DFT results

r2SCAN gives InAl5As3Sb3 (space group P3m1) (-1.5% biaxial strain in the (11-20) plane) a volume of 26.5 Å³/atom.